crystal & space group & system & functional & remark & result \\
\hline
tetragonal RhIrCr2Hf4 & P4/mmm & - & DFT (LDA) & - & DOS within ~0.2 eV of EF 0.869 states/eV per atom; maximum atom-resolved spin moment 0.000 Bohr magnetons; spin polarization around the Fermi energy -14.07 % \\
tetragonal Au2Ni5FeN2 & I4/mmm & - & DFT (LDA) & - & DOS within ~0.2 eV of EF 0.843 states/eV per atom; spin polarization around the Fermi energy -28.87 %; maximum atom-resolved spin moment 2.581 Bohr magnetons \\
orthorhombic CoRh2Ta & Ama2 & cell parameters taken from WRh2Co & DFT-r2SCAN & - & DOS within ~0.2 eV of EF 0.707 states/eV per atom \\
NbRu2Al3 & P4/mmm & +1.12% shear strain between [001] and [100] & MS-PBEl & - & DOS within ~0.2 eV of EF 0.689 states/eV per atom; strain energy 0.696 meV per atom; shear stress σs 1.388 GPa \\
VAu & P4/mmm & - & PBEsol+SOC & - & DOS within ~0.2 eV of EF 1.302 states/eV per atom; ⟨vF⟩ 3.249 10⁵ m/s \\
WNi7 & P-6m2 & -3% uniaxial strain along [1-100] & DFT-PBEsol & - & DOS within ~0.2 eV of EF 0.987 states/eV per atom; strain energy 9.281 meV per atom; longitudinal stress in uniaxial tension (+) or compression (−) -8.946 GPa \\
IrRh6In & P4/mmm & - & r²SCAN+SOC & doubtful: the average over energy may be far from the value at the Fermi level itself, and can even change the other way & DOS within ~0.2 eV of EF 0.864 states/eV per atom \\
ThCr2Si2-type Ru2BaAs2 & - & - & LDA (VWN) & - & DOS within ~0.2 eV of EF 0.347 states/eV per atom \\
cubic GaCsCl3 & Pm-3m & - & MS2 & - & DOS within ~0.2 eV of EF 0.171 states/eV per atom \\
tetragonal In3AgAu3Sb2 & I-4m2 & ε_biax = -3% in the (110) plane & optB88-vdW & - & DOS within ~0.2 eV of EF 0.300 states/eV per atom \\
tetragonal Al2Li5Ca2 & P4/mmm & - & optPBE-vdW & doubtful & DOS within ~0.2 eV of EF 0.514 states/eV per atom \\
tetragonal Sn2Zn3Se5 & I4/mmm & - & DFT-PBEsol & - & DOS within ~0.2 eV of EF 0.214 states/eV per atom \\
Nb3Ru4Ag & I4/mmm & - & DFT-PBEsol & - & DOS within ~0.2 eV of EF 0.379 states/eV per atom; arithmetic mean of the Voigt and Reuss shear moduli 94.69 GPa; E_VRH 251.7 GPa; C11 392.5 GPa; C12 159.6 GPa; C13 192.3 GPa \\
tetragonal Al3AgFe2 & P4/mmm & - & DFT (LDA) & - & DOS within ~0.2 eV of EF 0.828 states/eV per atom; spin polarization around the Fermi energy -36.76 %; maximum atom-resolved spin moment 0.305 Bohr magnetons \\
Ir4N & Pm-3m & - & r²SCAN+SOC & - & DOS within ~0.2 eV of EF 1.268 states/eV per atom \\
Ru3CoNiGa5 & P4mm & at 8 GPa & DFT-r2SCAN & - & DOS within ~0.2 eV of EF 0.506 states/eV per atom \\